polar orthorhombic (Pca21) Hf0.5Zr0.5O2, clamped to the polar phase's (001) plane at +3% biaxial strain, in its own lowest orientation, one quasi-random Hf16Zr16O64 cell
functional: r2SCAN+rVV10
mean Bader charge of Hf: 2.73 e
mean Bader charge of Zr: 2.69 e
mean Bader charge of O: -1.36 e

monoclinic (P21/c) HfO2, clamped to the polar phase's (101) plane at -2% biaxial strain, in its own lowest orientation
functional: r2SCAN+rVV10
remark: the monoclinic phase is strongly distorted
mean Bader charge of Hf: 2.73 e
mean Bader charge of O: -1.36 e